scheelite-type barium molybdate (I41/a), substitutional ruthenium impurity at the molybdenum site, 1 of 8 replaced
functional: RS-DDH
remark: doubtful
computed widest DOS gap near the Fermi level EF: 3.753 eV
experimental value: undoped BaMoO4 (scheelite, I41/a): optical gap 4.3 eV (powder, solid-state synthesis at 900 C, crystallite size 154 nm, UV-Vis absorption)

InVSe2 (P-6m2), (11-20) surface, 6.6 Å film
functional: HISS
remark: doubtful: it includes the strain energy of another functional's geometry
surface energy σ: 0.6 J m⁻²

CdHg2Se2Te (Cm), substitutional bromine impurity at the tellurium site, 1 of 6 replaced
functional: DFT-PBEsol
remark: doubtful: it includes the strain energy of another functional's geometry
substitution energy E_sub: -0.4 eV

Mg2Cd2ZnS5 (magnesium cadmium zinc sulfide) (Cm), substitutional silver impurity at the zinc site, 1 of 5 replaced
functional: TM
remark: doubtful: it includes the strain energy of another functional's geometry
substitution energy E_sub: 2.5 eV

CaSnAs2O8 (C2/m), neutral As vacancy, 48-atom cell, from the pure elements
functional: r2SCAN+rVV10
remark: doubtful: it includes the strain energy of another functional's geometry
formation energy: 8.6 eV

Sr4Rh2Au2CN (I4/mmm)
functional: hybrid DFT (HSE06)
enthalpy of formation: -0.5 eV per atom

tin diiodide (C2/m), substitutional tellurium impurity at the iodine site (site 2 of 3), 1 of 18 replaced
functional: HISS
net spin magnetic moment per cell: 1 μB
maximum spin magnetic moment on a single atom: 0.590 μB

intermetallic MgSc4PdCu2 (R-3m)
functional: HSE12s
D(E) averaged from about 0.2 eV below to about 0.2 eV above EF: 0.582 states/eV per atom

Y2C (P-3m1), (11-20) surface, 5.3 Å film
functional: DFT-PBEsol
computed band gap Eg: 0.0 eV
experimental value: bulk Y2C (R-3m): band gap 0 eV (metallic, no gap)

intermetallic TiNb8 (I4/mmm)
functional: DFT (r2SCAN)
D(E) averaged from about 0.4 eV below to about 0.4 eV above EF: 1.418 states/eV per atom

AgZnGaS3 (silver zinc gallium sulfide) (Cm), (010) surface plane, 3.8 Å thick
functional: hybrid DFT (HSE06)
computed smallest direct gap: 3.332 eV

Ga2Al2NP3 (Cm)
functional: r2SCAN+SOC
CBM effective mass: 0.33 m_0

Zr2TiGe2 (P4/mbm)
functional: DFT (LDA)
computed band gap Eg: 0.0 eV

Ni6BSn2(111) surface (Fm-3m), 4.3 Å thick
functional: hybrid DFT (HSE06)
remark: doubtful
D(E) averaged from about 0.2 eV below to about 0.2 eV above EF: 0.525 states/eV per atom

intermetallic FeCo4(0001) surface (R-3m), 12.0 Å thick
functional: DFT-PBEsol
nearest-neighbor distance averaged over all atoms: 2.325 angstrom
extent of the slab's atomic coordinates along the surface normal: 10.91 angstrom
minimum distance between any two atoms: 2.261 angstrom

intermetallic Mo5Pt4(110) surface (I4/mmm), 17.7 Å thick
functional: HISS
remark: doubtful: it includes the strain energy of another functional's geometry
surface energy σ: 2.3 J m⁻²